## SiSn (Cm, #8), +2% equibiaxial strain in (100)
PET-OMAD-S (machine-learned potential) results
strain-induced change in total energy: 7.392 meV atom⁻¹
average in-plane stress (tensile positive): 2.149 GPa

## Y2ScInN4 (P2/m), -2.4% biaxial strain in the (001) plane
DFT-PBEsol results
longest N bond length in the first coordination shell: 2.395 Å
lattice strain Δd/d_0 of the (001) planes: 1.291 %

## α-magnesium dihydride (P42/mnm, #136)
HSE06@PBE results
calculated smallest direct gap: 5.804 eV

## AgInCuSn (Pm, #6), under uniaxial strain of -3% in the [001] direction
DFT-PBEsol results
DOS within ~0.2 eV of E_F: 0.344 states/eV per atom
strain-induced change in total energy: 2.668 meV atom⁻¹
uniaxial stress σ (positive in tension): -1.240 GPa

## metacinnabar (mercury(II) sulfide)
r2SCAN+D4 results
remark: doubtful: it includes the strain energy of another functional's geometry
relative energy vs. the P3221 polymorph: 29.79 meV atom⁻¹

## HfCoGa5 (P4/mmm, #123), +1% equibiaxial strain in (001)
optB86b-vdW results
V/N: 16 Å³ per atom

## ZrTiH2 (Pmmm)
SevenNet-0 (machine-learned potential) results
V/N: 11 Å³ per atom

## PdNiGe2 (Pmn21), -2.4% biaxial strain in the (010) plane
LAK results
V/N: 15 Å³ per atom

## Cs2NaAuCl6 (I4/mmm, #139)
HSE06@PBE results
calculated energy gap: 2.2 eV

## TiHfCN (P4/mmm, #123), under uniaxial strain of +1.6% in the [001] direction
DFT-PBEsol results
V/N: 11 Å³ per atom

## Li2TaNbO6 (R-3, #148)
PW91 results
hole effective mass m_h* harmonically averaged over directions: 1.732 m_e

## Cu6SnSi (Pmm2)
DFT-PBE results
remark: doubtful: it includes the strain energy of another functional's geometry
formation energy: 0.0 eV atom⁻¹

## PdNiSi2 (P4mm, #99)
DFT-PBE results
DOS within ~0.2 eV of E_F: 0.275 states/eV per atom
⟨v_F⟩: 6.483 10⁵ m/s

## Fe4P (Pm-3m, #221)
DFT-PBE results
net magnetization: 1.9 Bohr magnetons per atom

## nitratine (nitrate of soda), [0001], [11-20] shear strain component = +0.75%
DFT-PBEsol results
calculated energy gap: 3.0 eV

## SnBi2Te4, sheet
DFT-PBEsol results
calculated smallest direct gap: 0.888 eV